Within rev-vdW-DF2//r2SCAN+rVV10, the reaction O-Si(nPr)(OMe)2* + H2O → O-Si(nPr)(OH)(OMe)* + MeOH (co-reactant's ligand exchange; following O-H* + Si(nPr)(OMe)3 → O-Si(nPr)(OMe)2* + MeOH; the grafted Si is bonded to one O of the surface) on low-cristobalite SiO₂(101) with 4.9 single silanol groups per square nanometre (periodic surface cell, 1.63 nm²) (remark: not checked against measurements) is found to have an adsorption energy before reaction (negative if bound) of -0.69 eV, a reaction energy (from the separated reactants to the separated products) of 0.17 eV, a reaction energy (from the separated reactants to the separated products, at the best site found) of -0.02 eV, a reaction energy (from the separated reactants to the adsorbed products, before desorption) of -0.40 eV and a desorption energy of the gaseous product of 0.56 eV.
Within LAK on r2SCAN geometries, an O atom (bonded to 2 In and 1 Zn; to 2 In, 1 Ga and 1 Zn without the defect; 3.02 Å from the defect) at an O vacancy holding one H (charge -1; as H on metal; the missing O was bonded to 1 In, 2 Ga and 1 Zn; nearest metals Ga at 2.0 Å, Zn at 2.0 Å, Ga at 2.2 Å, In at 2.4 Å and Zn at 3.3 Å) in amorphous InGaZnO4 (remark: such values missed their lab check; a learned potential made the glass; it may ionize in a larger cell; metals trap two of the electrons, and in HSE06 such forms are almost never as stable as charge +1) is found to have a quadrupole coupling C_Q of ¹⁷O of 3.05 MHz.